At the HSE06 level, a Si atom (bonded to 3 O at 1.62 to 1.65 Å and 1 Si at 2.36 Å; 1.2 Å from the defect's centre; 5.0 Å into the amorphous SiO2 from the interface at the N face (000-1) of GaN) at an O vacancy (charge 0; 4.1 Å into the amorphous SiO2 from the interface at the N face (000-1) of GaN) in a stack of SiO₂ on the polar planes of GaN (remark: one small model of the interface) shows an IAO partial charge on Si in the ground state of 1.37 e.
At the HSE06 level, a Si atom (bonded to 3 O at 1.63 to 1.66 Å and 1 Si at 2.47 Å; 1.4 Å from the defect's centre; 5.7 Å into the amorphous SiO2 from the interface) at an O vacancy (charge 0; 4.9 Å into the amorphous SiO2 from the interface) in a stack of monoclinic HfO₂(001)/amorphous SiO₂ stack (remark: one small model of the interface) shows an IAO partial charge on Si in the ground state of 1.43 e.
According to HSE06, a Si atom (bonded to 1 H at 1.48 Å, 1 N at 1.80 Å and 2 Si at 2.41 to 2.47 Å; bonded to the added H; 0.5 Å into the Si from the interface) at interstitial H (charge -1; 1.0 Å into the Si from the interface) in a stack of Si₃N₄-on-silicon system with (001) substrate orientation (remark: one small model of the interface) has an IAO partial charge on Si in the ground state of 0.42 e.
According to HSE06, a Si atom (bonded to 2 O at 1.64 to 1.67 Å, 1 N at 1.73 Å and 1 Si at 2.42 Å; 1.5 Å from the defect's centre; 1.5 Å into the amorphous Si4O5N2 from the interface) at an N vacancy (charge 0; spin moment 1 μB; 0.4 Å into the amorphous Si4O5N2 from the interface) in a stack of Si₄O₅N₂-on-silicon system with (001) substrate orientation (remark: one small model of the interface) has an IAO partial charge on Si in the ground state of 1.27 e.